Within HSE06 ΔSCF on r2SCAN+rVV10 geometries, a surface Ga atom (bonded to 5 O, and to O of the adsorbate; 1.8 Å below the adsorbate-free surface's top heavy atom) beside intact adsorbed MeOH on hydroxyl-covered β-Ga2O3(010) slab with 5.8 terminal and 5.8 bridging OH per nm² of surface (adsorbed at a surface density of 0.73 × 10¹⁴ per cm²) (remark: its lab check passed, but had no case like this; its calibration, in a metal, may not carry over) is found to have an EB(Ga 2p3/2) (adsorbate-free surface E_vac = 0, calibrated to one experimental line) of 1122.75 eV.